Simulation summary

Task: estimate the DFT-HSE06 result for B replacing O in ZnO (remark: this charge state isn't settled).
Answer: nearest-neighbour B–O distance, charge state +5 1.39 angstrom, B dopant offset from the lattice site at q = +5 3.07 angstrom and B dopant offset from the lattice site at q = +3 3.11 angstrom

Task: estimate the DD-RSH-CAM result for B replacing Si in ZrSiO4 in I4_1/amd.
Answer: nearest-neighbour B–O distance, charge state -1 1.50 angstrom and B dopant offset from the lattice site at q = -1 0.01 angstrom